Calculated properties

DFT (PBEsol) predicts that Sc at the bcc Mo Σ17 (530)[001] symmetric tilt grain boundary (one solute atom per 0.87 nm²) (remark: only its sign in r2SCAN was checked against measurements) has a Rice-Wang change in the work of separation per solute atom (negative if embrittling) (solute at its most stable site on either fracture surface) of -1.30 eV.
DFT (PBEsol) gives W-for-Si substitution at the Si-terminated CoSi2(111)/Ta-terminated TaN(0001) (WC-type) CSL interface (one solute atom per 0.86 nm², matched at 7:12 surface cells, rotated by 10.9°, TaN strained by -2.2% and -2.2%) (remark: the same calculation in r2SCAN missed its lab check; an idealized interface, with no sites tried inside the TaN; may depend strongly on the coverage; the conductor would break within itself first) a Rice-Wang change in the work of separation per solute atom (negative if embrittling) (solute on the CoSi2 fracture surface) of 0.02 eV.
RPBE predicts that Pd at the Σ7 (21-30)[0001] symmetric tilt grain boundary in hcp Ru (one solute atom per 0.61 nm²) (remark: only its sign in r2SCAN was checked against measurements; the host has moments that may be an artifact) has a Rice-Wang change in the work of separation per solute atom (negative if embrittling) (solute left where the cleavage finds it) of -0.24 eV.
r2SCAN meta-GGA predicts that C-for-Si substitution at the Si-terminated NiSi2(111)/Ta-terminated TaN(0001) (WC-type) CSL interface (one solute atom per 0.88 nm², matched at 7:12 surface cells, rotated by 10.9°, TaN strained by -1% and -1%) (remark: this method missed its lab check; an idealized interface, with no sites tried inside the TaN; the host has moments that may be an artifact; the conductor would break within itself first) has a Rice-Wang change in the work of separation per solute atom (negative if embrittling) (solute on the TaN fracture surface) of -1.04 eV and a change in the work of separation per area (solute on the TaN fracture surface) of -0.19 J/m².
r2SCAN meta-GGA gives Si at the Σ5 (001) twist GB in fcc Al (one solute atom per 0.80 nm²) (remark: only its sign was checked against measurements) a Rice-Wang change in the work of separation per solute atom (negative if embrittling) (solute at its most stable site on either fracture surface) of -0.09 eV and a change in the work of separation per area (solute at its most stable site on either fracture surface) of -0.02 J/m².
DFT (PBEsol) gives Ti in place of Ni at the Σ3 (111)[1-10] symmetric tilt boundary of CaF2-structure NiSi2 (one solute atom per 0.88 nm²) (remark: not checked against measurements; a lower, rearranged form isn't counted) a Rice-Wang change in the work of separation per solute atom (negative if embrittling) (solute at its most stable site on either fracture surface) of 1.04 eV.
DFT (PBEsol) gives substitutional Ag on Al sites at the (112)[1-10] symmetric tilt grain boundary of θ-phase CuAl2 (one solute atom per 0.83 nm²) (remark: not checked against measurements; the fracture surfaces are metastable) a Rice-Wang change in the work of separation per solute atom (negative if embrittling) (solute at its most stable site on either fracture surface) of -0.12 eV.
r2SCAN meta-GGA gives Cu at the coincidence interface of Ir(111) with β-Si3N4(0001) (one solute atom per 1.60 nm², matched at 25:3 surface cells, rotated by 30°, Si3N4 strained by 3.2% and 3.2%) (remark: this method missed its lab check; an idealized interface, with no sites tried inside the Si3N4; the fracture surfaces are metastable; includes a transfer of charge that parted faces wouldn't have) a Rice-Wang change in the work of separation per solute atom (negative if embrittling) (solute on the Si3N4 fracture surface) of 0.91 eV and a change in the work of separation per area (solute on the Si3N4 fracture surface) of 0.09 J/m².
RPBE gives Mn substituting for Ti at the coincidence interface of C54 TiSi2(001) with Si-terminated 3C-SiC(111) (one solute atom per 0.59 nm², matched at 3:7 surface cells, rotated by 10.7°, SiC strained by 1.6% and 1%, with a the shortest axis and c the longest) (remark: the same calculation in r2SCAN missed its lab check; an idealized interface, with no sites tried inside the SiC) a Rice-Wang change in the work of separation per solute atom (negative if embrittling) (solute on the TiSi2 fracture surface) of 0.16 eV.
RPBE predicts that Zr at the Σ11 (113)[1-10] symmetric tilt grain boundary in fcc Rh (one solute atom per 0.84 nm²) (remark: only its sign in r2SCAN was checked against measurements) has a Rice-Wang change in the work of separation per solute atom (negative if embrittling) (solute left where the cleavage finds it) of 0.14 eV.
DFT (PBEsol) predicts that B substituting for Si at the metastable form of the coincidence interface of Si-terminated NiSi2(111) with N-terminated TiN(111) (one solute atom per 0.88 nm², matched at 7:12 surface cells, rotated by 10.9°, TiN strained by -2.8% and -2.8%) (remark: the same calculation in r2SCAN missed its lab check; an idealized interface, with no sites tried inside the TiN; the clean interface may be only metastable; the fracture surfaces are metastable; the conductor would break within itself first) has a Rice-Wang change in the work of separation per solute atom (negative if embrittling) (solute on the TiN fracture surface) of -1.24 eV.
r2SCAN meta-GGA predicts that H solute at the Σ5(310)[001] STGB in fcc Au (one solute atom per 0.54 nm²) (remark: only its sign was checked against measurements) has a Rice-Wang change in the work of separation per solute atom (negative if embrittling) (solute at its most stable site on either fracture surface) of -0.54 eV and a change in the work of separation per area (solute at its most stable site on either fracture surface) of -0.16 J/m².
DFT (PBEsol) gives C_Si at the coincidence interface of tetragonal MoSi2(110) with α-quartz SiO2(0001) terminated by O (one solute atom per 1.59 nm², matched at 9:7 surface cells, rotated by 19°, SiO2 strained by 4.4% and 4%) (remark: the same calculation in r2SCAN missed its lab check; an idealized interface, with no sites tried inside the SiO2; the partner has distorted; the conductor would break within itself first; the fracture surfaces are metastable; the bare oxygen-rich face may have a lower form) a Rice-Wang change in the work of separation per solute atom (negative if embrittling) (solute on the MoSi2 fracture surface) of -1.65 eV.
r2SCAN meta-GGA predicts that Zn_Al at the Σ3 (111)[1-10] STGB in CsCl-type RuAl (one solute atom per 0.62 nm²) (remark: not checked against measurements; the fracture surfaces are metastable) has a Rice-Wang change in the work of separation per solute atom (negative if embrittling) (solute at its most stable site on either fracture surface) of -0.26 eV, a change in the work of separation per area (solute at its most stable site on either fracture surface) of -0.07 J/m² and a free-surface segregation energy from a substitutional site in bulk RuAl (negative if bound) (solute at its most stable site on either fracture surface) of -0.96 eV.
DFT (PBEsol) gives substitutional Sn on Ti sites at the (113) twin boundary of C54-TiSi2 (one solute atom per 0.72 nm², with a the shortest axis and c the longest) (remark: not checked against measurements; the fracture surfaces are metastable) a Rice-Wang change in the work of separation per solute atom (negative if embrittling) (solute at its most stable site on either fracture surface) of -2.51 eV.
RPBE+D4 gives Zn substituting for Al at the coincidence interface of Al-terminated θ-CuAl2(001) with two sheets of graphene (one solute atom per 1.08 nm², matched at 3:20 surface cells, rotated by 15°, graphene strained by 3.5% and -0.4%) (remark: the same calculation in r2SCAN missed its lab check; an idealized interface, with no sites tried inside the graphene; its dispersion energy is unsure; its electronic state is unsure) a Rice-Wang change in the work of separation per solute atom (negative if embrittling) (solute on the CuAl2 fracture surface) of 0.01 eV.
r2SCAN meta-GGA predicts that Pd at the Mo(110)/TaN(0001) coincidence interface with Ta-terminated WC-type TaN (one solute atom per 1.05 nm², matched at 15:14 surface cells, rotated by 0.4°, TaN strained by 1.4% and -0.7%) (remark: this method missed its lab check; an idealized interface, with no sites tried inside the TaN; the host has moments that may be an artifact) has a Rice-Wang change in the work of separation per solute atom (negative if embrittling) (solute on the Mo fracture surface) of -0.57 eV and a change in the work of separation per area (solute on the Mo fracture surface) of -0.09 J/m².
DFT (PBEsol) predicts that W substituting for Co at the coincidence interface of Si-terminated CoSi2(111) with Ru(0001) (one solute atom per 0.86 nm², matched at 7:13 surface cells, rotated by 5.2°, Ru strained by 2% and 2%) (remark: the same calculation in r2SCAN missed its lab check; an idealized interface, with no sites tried inside the Ru; the conductor would break within itself first) has a Rice-Wang change in the work of separation per solute atom (negative if embrittling) (solute on the CoSi2 fracture surface) of 1.29 eV.
r2SCAN meta-GGA predicts that Br-doped Cu(111)/bcc Ta(110) coincidence interface (one solute atom per 0.78 nm², matched at 14:10 surface cells, rotated by 10.2°, Ta strained by 3.1% and -2.7%) (remark: this method missed its lab check; an idealized interface, with no sites tried inside the Ta; the conductor would break within itself first) has a Rice-Wang change in the work of separation per solute atom (negative if embrittling) (solute on the Cu fracture surface) of -3.43 eV and a change in the work of separation per area (solute on the Cu fracture surface) of -0.71 J/m².
DFT (PBEsol) gives Cu in place of Si at the Pnma-NiSi(010)/TaN(0001) coincidence interface, the latter Ta-terminated and WC-type (one solute atom per 1.42 nm², matched at 5:19 surface cells, rotated by 7.4°, TaN strained by 3.5% and -3%) (remark: the same calculation in r2SCAN missed its lab check; an idealized interface, with no sites tried inside the TaN; the conductor would break within itself first) a Rice-Wang change in the work of separation per solute atom (negative if embrittling) (solute on the TaN fracture surface) of 0.45 eV.
RPBE predicts that the C54 TiSi2(001)/TaN(0001) (WC type, Ta-terminated) coincidence interface with Co at a substitutional Ti site (one solute atom per 1.38 nm², matched at 7:19 surface cells, rotated by 4.2°, TaN strained by -1.2% and -1.8%, with a the shortest axis and c the longest) (remark: the same calculation in r2SCAN missed its lab check; an idealized interface, with no sites tried inside the TaN; may depend strongly on the coverage; the fracture surfaces are metastable; the conductor would break within itself first) has a Rice-Wang change in the work of separation per solute atom (negative if embrittling) (solute on the TiSi2 fracture surface) of -0.34 eV.
DFT (PBEsol) gives Pb at the Cu(111)/β-Si3N4(0001) coincidence interface (one solute atom per 0.50 nm², matched at 9:1 surface cells, rotated by 0°, Si3N4 strained by -0.3% and -0.3%) (remark: the same calculation in r2SCAN missed its lab check; an idealized interface, with no sites tried inside the Si3N4; the conductor would break within itself first; the fracture surfaces are metastable; includes a transfer of charge that parted faces wouldn't have) a Rice-Wang change in the work of separation per solute atom (negative if embrittling) (solute on the Si3N4 fracture surface) of -1.46 eV.
r2SCAN meta-GGA gives Pd at the Σ13 (510)[001] STGB in fcc Cu (one solute atom per 0.98 nm²) (remark: only its sign was checked against measurements) a Rice-Wang change in the work of separation per solute atom (negative if embrittling) (solute at its most stable site on either fracture surface) of 0.36 eV and a change in the work of separation per area (solute at its most stable site on either fracture surface) of 0.06 J/m².
DFT (PBEsol) gives interstitial B at the coincidence interface of Si-terminated CoSi2(111) with bcc Ta(110) (one solute atom per 1.22 nm², matched at 5:8 surface cells, rotated by 24.7°, Ta strained by 0.5% and -1.5%) (remark: the same calculation in r2SCAN missed its lab check; an idealized interface, with no sites tried inside the Ta; it's nearly two separate defects in one place; on the faces it's nearly two separate defects; the conductor would break within itself first) a Rice-Wang change in the work of separation per solute atom (negative if embrittling) (solute on the CoSi2 fracture surface) of -0.04 eV.
DFT (PBEsol) predicts that C at the Σ5 (001) twist grain boundary in bcc W (one solute atom per 1.00 nm²) (remark: only its sign in r2SCAN was checked against measurements) has a Rice-Wang change in the work of separation per solute atom (negative if embrittling) (solute at its most stable site on either fracture surface) of 0.11 eV.
r2SCAN meta-GGA gives Mg at the coincidence interface of Rh(111) with N-terminated TiN(111) (one solute atom per 1.00 nm², matched at 16:13 surface cells, rotated by 13.9°, TiN strained by -0.4% and -0.4%) (remark: this method missed its lab check; an idealized interface, with no sites tried inside the TiN; the host has moments that may be an artifact) a Rice-Wang change in the work of separation per solute atom (negative if embrittling) (solute on the Rh fracture surface) of 0.39 eV and a change in the work of separation per area (solute on the Rh fracture surface) of 0.06 J/m².
DFT (PBEsol) gives Zr at the coincidence interface of Ru(0001) with Si-terminated 3C-SiC(111) (one solute atom per 0.76 nm², matched at 4:3 surface cells, rotated by 30°, SiC strained by 1.4% and 1.4%) (remark: the same calculation in r2SCAN missed its lab check; an idealized interface, with no sites tried inside the SiC; a lower, rearranged form on a fracture surface isn't counted) a Rice-Wang change in the work of separation per solute atom (negative if embrittling) (solute on the Ru fracture surface) of 0.14 eV.
RPBE gives Sn at the coincidence interface of Mo(110) with bcc Ta(110) (one solute atom per 0.63 nm², matched at 9:8 surface cells, rotated by 19.5°, Ta strained by 1.1% and 1.1%) (remark: the same calculation in r2SCAN missed its lab check; an idealized interface, with no sites tried inside the Ta; an atom of the conductor has entered the other material) a Rice-Wang change in the work of separation per solute atom (negative if embrittling) (solute on the Ta fracture surface) of -2.49 eV.
r2SCAN meta-GGA gives Ti at the Rh(111)/TaN(0001) coincidence interface with N-terminated WC-type TaN (one solute atom per 1.00 nm², matched at 16:13 surface cells, rotated by 13.9°, TaN strained by 1.5% and 1.5%) (remark: this method missed its lab check; an idealized interface, with no sites tried inside the TaN; the host has moments that may be an artifact; the fracture surfaces are metastable) a Rice-Wang change in the work of separation per solute atom (negative if embrittling) (solute on the Rh fracture surface) of 0.89 eV and a change in the work of separation per area (solute on the Rh fracture surface) of 0.14 J/m².
r2SCAN meta-GGA gives Cl at the Cu/α-Al2O3 coincidence phase boundary, (111) plane of Cu against the O-terminated (0001) plane of α-Al2O3 (one solute atom per 0.72 nm², matched at 13:4 surface cells, rotated by 13.9°, Al2O3 strained by -4.2% and -4.2%) (remark: this method missed its lab check; an idealized interface, with no sites tried inside the Al2O3; the host has moments that may be an artifact; the conductor would break within itself first; the fracture surfaces are metastable; the bare oxygen-rich face may have a lower form) a Rice-Wang change in the work of separation per solute atom (negative if embrittling) (solute on the Cu fracture surface) of -3.38 eV and a change in the work of separation per area (solute on the Cu fracture surface) of -0.75 J/m².
RPBE gives As substituting for Si at the coincidence interface of C54 TiSi2(001) with N-terminated TiN(111) (one solute atom per 1.38 nm², matched at 7:19 surface cells, rotated by 4.2°, TiN strained by -3.1% and -3.6%, with a the shortest axis and c the longest) (remark: the same calculation in r2SCAN missed its lab check; an idealized interface, with no sites tried inside the TiN; the host has moments that may be an artifact; the conductor would break within itself first; the fracture surfaces are metastable) a Rice-Wang change in the work of separation per solute atom (negative if embrittling) (solute on the TiSi2 fracture surface) of -1.20 eV.
rev-vdW-DF2 predicts that Co solute at the Ir(111)∥BLG coincidence-lattice interface (one solute atom per 0.83 nm², matched at 13:16 surface cells, rotated by 13.9°, graphene strained by -0.5% and -0.5%) (remark: the same calculation in r2SCAN missed its lab check; an idealized interface, with no sites tried inside the graphene) has a Rice-Wang change in the work of separation per solute atom (negative if embrittling) (solute on the graphene fracture surface) of 4.22 eV.